Calculated properties

[PBEsol ΔSCF on r²SCAN geometries] h-boron nitride, O(N)–Be(B) complex, at the measured lattice, charge 0, atom: B with 2 N at 1.42 to 1.43 Å and 1 O at 1.44 Å, 1.4 Å from the defect (remark: such values missed their lab check, which had only other elements): B 1s binding energy shift with respect to the pristine bulk = 1.29 eV